| crystal | case | method | remark | ΔE_sol per Ce, C1 CeO2 → m-ZrO2 [eV per Ce] | doping-induced change in the vacuum level difference (dopant-side surface minus opposite surface) [eV] |
|---|---|---|---|---|---|
| unsupported (-111) nanosheet comprising 6 cationic layers of m-ZrO2 (P21/c) | clean surfaces, 1 substitutional Ce for Zr in a 44 Å² lateral cell, dopants in the second cation layer | r2SCAN+rVV10 | not checked against measurements | 0.814 | -0.02 |